Task: estimate the r²SCAN+rVV10 result for the reaction Hf(CH3CN)* + 4 F* → Hf vacancy + HfF4(CH3CN)(g) at a top Hf atom (originally bonded to 6 F; already out on the surface, 6.3 Å from its lattice site) on fluorinated monoclinic HfO2(-111), with 18.3 F per nm² (in a rebuilt form of the surface, 1.31 nm² cell) (remark: not checked against measurements; the surface has many rebuilt forms, and lower ones may exist; the surface is metastable, as it has a lower form).
Answer: etch product desorption energy 3.10 eV

Task: estimate the r²SCAN+rVV10 result for the reaction Al(OiPr)2* + F* → Al vacancy + AlF(OiPr)2(g) at a top Al atom (originally bonded to 3 O and 3 F) on fluorinated α-phase Al₂O₃(0001) with 15.3 F per square nanometre (1.37 nm² cell) (remark: not checked against measurements; a state may be metastable).
Answer: etch product desorption energy 4.58 eV